compound & space group & system & theory & remark & result \\
\hline
rhombohedral CuAlC$_{2}$O$_{6}$ & R-3 & +1.5% biaxial strain in the (0001) plane & PBEsol & - & mean atomic volume 9 Å^3/atom \\
orthorhombic ordered Ta$_{0.5}$Nb$_{0.5}$P & Pmm2 & - & r²SCAN & - & density of states within about 0.2 eV of the Fermi energy 0.095 states/eV per atom \\
monoclinic W$_{2}$Mo$_{2}$Se$_{7}$Te & Cm & -0.75% biaxial strain in the (100) plane & GFN1-xTB (tight binding) & doubtful: it relaxed to a cell whose proportions differ from the given one's by over 8% & mean atomic volume 19 Å^3/atom \\
tetragonal LiBe$_{2}$Ge$_{2}$ & P4/nmm & - & PET-OMAD-S (machine-learned potential) & without LO-TO splitting & highest Γ-point phonon frequency 629 cm-1 \\
orthorhombic SnGeSi$_{4}$ & C222 & - & GFN1-xTB (tight binding) & - & mean atomic volume 24 Å^3/atom \\
rhombohedral ordered Sn$_{0.25}$Si$_{0.75}$O$_{2}$ & R3m & - & revPBE & - & orientationally averaged effective hole mass (harmonic average) 2.035 mₑ \\
monoclinic MgCdCu$_{2}$O$_{4}$ & Pm & +2.4% shear strain between [010] and [100] & PET-OMat-S (machine-learned potential) & - & total energy per atom referenced to zero strain 0.563 meV per atom; shear stress 0.557 GPa \\
orthorhombic Li$_{2}$PbSiO$_{4}$ & Pmmm & - & PBE+D3(BJ) & - & density of states within about 0.2 eV of the Fermi energy 0.077 states/eV per atom \\